Simulation summary

1. MgCdInBi (space group Pmmm), uniaxial [001] strain of -1.6%: r²SCAN maximum distance from Cd to its first-shell neighbors 3.429 Å
2. Zn3CdO2S2 (space group C2), +3% biaxial strain parallel to (001): r²SCAN maximum distance from Cd to its first-shell neighbors 2.520 Å, strain component in the direction normal to (001) -3.613 %
3. Mg2ZnCdTe4 (space group Pm), +2.4% biaxial strain parallel to (001): r²SCAN maximum distance from Cd to its first-shell neighbors 2.883 Å, strain component in the direction normal to (001) -2.163 %
4. Cd5Se3Te2 (space group Imm2), -1.6% biaxial strain parallel to (010): HSE maximum distance from Cd to its first-shell neighbors 2.830 Å, strain component in the direction normal to (010) 1.521 %
5. Cu2CdSiS4 (space group Pmn21): r²SCAN maximum distance from Cd to its first-shell neighbors 2.559 Å
6. ZnCdAt4 (space group P2221): HSE maximum distance from Cd to its first-shell neighbors 2.904 Å
7. Cd2STe (space group Pmn21), at 0.5 GPa: HSE maximum distance from Cd to its first-shell neighbors 2.826 Å, volume change -1.026 %
8. Cu2CdSiSSe3 (space group Cm), uniaxial [100] strain of -0.8%: HSE maximum distance from Cd to its first-shell neighbors 2.660 Å, mean strain normal to the load axis 0.255 %
9. CdSbP (space group C2), uniaxial [100] strain of +1.5%: HSE maximum distance from Cd to its first-shell neighbors 2.954 Å, mean strain normal to the load axis -0.479 %
10. CdSiPBi (space group I212121), uniaxial [010] strain of +2.4%: r²SCAN maximum distance from Cd to its first-shell neighbors 2.858 Å, mean strain normal to the load axis -0.868 %
11. CdHgZn2Se4 (space group Cm), uniaxial [100] strain of -1%: HSE maximum distance from Cd to its first-shell neighbors 2.642 Å, mean strain normal to the load axis 0.326 %
12. MgCd4S2Se3 (space group Imm2), -1.5% biaxial strain parallel to (001): r²SCAN maximum distance from Cd to its first-shell neighbors 2.639 Å, strain component in the direction normal to (001) 2.169 %
13. MgCd2Zn2S5 (space group Imm2), -1% biaxial strain parallel to (001): HSE maximum distance from Cd to its first-shell neighbors 2.528 Å, strain component in the direction normal to (001) 1.271 %
14. Mg3CdO4 (space group Cmmm), at 15 GPa: r²SCAN maximum distance from Cd to its first-shell neighbors 2.230 Å, volume change -7.533 %
15. NaLiCdO2 (space group C2/m), +0.75% biaxial strain parallel to (001): HSE maximum distance from Cd to its first-shell neighbors 2.156 Å, strain component in the direction normal to (001) -0.602 %
16. CdHgZn2Te4 (space group Cm), uniaxial [100] strain of +2%: HSE maximum distance from Cd to its first-shell neighbors 2.855 Å, mean strain normal to the load axis -0.507 %
17. Cd2Ag3 (space group Immm): r²SCAN maximum distance from Cd to its first-shell neighbors 3.092 Å
18. CdZnSeTe (space group I212121): HSE maximum distance from Cd to its first-shell neighbors 2.799 Å
19. Sr2CdAsSb (space group Cmc21), +1.5% biaxial strain parallel to (010): HSE maximum distance from Cd to its first-shell neighbors 3.016 Å, strain component in the direction normal to (010) -1.054 %
20. Cd3In3P3Se2S (space group Cm), at 0.5 GPa: HSE maximum distance from Cd to its first-shell neighbors 2.662 Å, volume change -0.806 %
21. CdZn3Se3Te (space group Pmm2), uniaxial [010] strain of +2.4%: HSE maximum distance from Cd to its first-shell neighbors 2.658 Å, mean strain normal to the load axis -0.721 %
22. MgZnCd2Te4 (space group Cm), -1.5% biaxial strain parallel to (010): r²SCAN maximum distance from Cd to its first-shell neighbors 2.834 Å, strain component in the direction normal to (010) 1.364 %
23. CdSn3O4 (space group Amm2), -1% biaxial strain parallel to (001): r2SCAN+D3(BJ) maximum distance from Cd to its first-shell neighbors 2.264 Å, strain component in the direction normal to (001) 0.443 %
24. CdHgSTe (space group Pmm2), +0.8% biaxial strain parallel to (001): r²SCAN maximum distance from Cd to its first-shell neighbors 2.817 Å, strain component in the direction normal to (001) -1.263 %
25. CdSn2I6 (space group C2/m), uniaxial [100] strain of -0.5%: r2SCAN+rVV10 maximum distance from Cd to its first-shell neighbors 3.035 Å, mean strain normal to the load axis 0.166 %
26. SrCdCu4O6 (space group Pmm2), +1.2% biaxial strain in the (001) plane: r²SCAN maximum distance from Cd to its first-shell neighbors 2.547 Å, strain component in the direction normal to (001) -1.373 %
27. BeCdSe2 (space group Cm), -1.5% biaxial strain in the (010) plane: r²SCAN maximum distance from Cd to its first-shell neighbors 2.623 Å, strain component in the direction normal to (010) 1.243 %
28. MgZnCd5Te7 (space group Cm), at 4 GPa: HSE maximum distance from Cd to its first-shell neighbors 2.769 Å, volume change -7.964 %
29. Sr2CdO3 (space group Imm2), +1.6% biaxial strain parallel to (001): GGA-PBEsol maximum distance from Cd to its first-shell neighbors 2.529 Å, strain component in the direction normal to (001) -1.159 %
30. Sr4ZnCdBi4 (space group Cm), +2.4% biaxial strain parallel to (001): r²SCAN maximum distance from Cd to its first-shell neighbors 3.138 Å, strain component in the direction normal to (001) -3.164 %
31. Cd3HgSn4S4 (space group Cm), uniaxial [001] strain of -1%: GGA-PBEsol maximum distance from Cd to its first-shell neighbors 3.440 Å, mean strain normal to the load axis 0.363 %
32. CdGaAlSSe3 (space group P1), +2% biaxial strain parallel to (001): HSE maximum distance from Cd to its first-shell neighbors 2.676 Å, strain component in the direction normal to (001) -2.299 %